With r2SCAN molecular dynamics, we obtain for the recoil ejection of AlF from the surface of rearranged amorphous Al2O3 with F (kick along the outward normal to the group AlF as a whole, which has 3 Al-O bonds to the surface and whose Al lies 1.40 Å below the highest atom, 1.11 nm² cell at 0 K, one trajectory after a recoil of 18.28 eV) (remark: a learned potential made the glass) a greatest force pulling the AlF back of 7.04 eV/Å, a rise of the AlF at the greatest force of 1.20 Å, an angle of its flight from the normal (as the AlF comes clear) of 35 degrees, a kinetic energy of its lateral motion (as the AlF comes clear) of 1.18 eV, a kinetic energy of its rotation and vibration (as the AlF comes clear) of 0.23 eV and a kinetic energy of the slab (as the AlF comes clear) of 1.94 eV.